Task: estimate the r²SCAN result for W2Co3Si in P63/mmc.
Answer: colour CIELAB (L*) 79, colour CIELAB (a*) 0.00, colour CIELAB (b*) 0.00 and colour CIELAB (C*) 1

Q: What does r²SCAN give for Ba2Pt2In3 in C2/m?
A: The volume is 27.1 Å³/atom.

Task: estimate the r²SCAN result for Zr2PdPt in Pmn21.
Answer: wavelength (dip in reflectance) 410 nm and reflectance (dip in reflectance) 38 %

Task: estimate the r²SCAN result for ZnNiGd in P-62m, #189.
Answer: nearest neighbours (Ni–Zn) 2.51 Å and nearest neighbours (Gd–Ni) 2.83 Å

Task: estimate the r²SCAN result for SnPd5Zr in P4/mmm, #123.
Answer: interband ε2 (0.5 eV) 5.5, interband ε2 (0.75 eV) 22, interband ε2 (1 eV) 27, interband ε2 (1.25 eV) 29, interband ε2 (1.5 eV) 34 and interband ε2 (2 eV) 39

Task: estimate the HSE06 result for K2LaPrS4 in P2/m (remark: 4f levels left out).
Answer: calculated least direct gap 3.30 eV

Task: estimate the r²SCAN result for Mg10Ag3Ga3 in P-62m.
Answer: unscreened plasma energy of free electrons 4.43 eV, lowest plasmon 11.24 eV, plasmonic quality −ε1/ε2 at 633 nm 1.2, sunlight absorbed by an opaque piece 21 %, daylight through a 10 nm film 16 % and width of hyperbolic range 0.00 eV

Q: What does r²SCAN+rVV10 give for Tl5SbSe4 in C2/m, #12?
A: The energy above hull is 34 meV/atom, the cohesive energy is 2.92 eV/atom, the density is 8.06 g/cm³ and the formation energy with spin-orbit coupling is -0.334 eV/atom.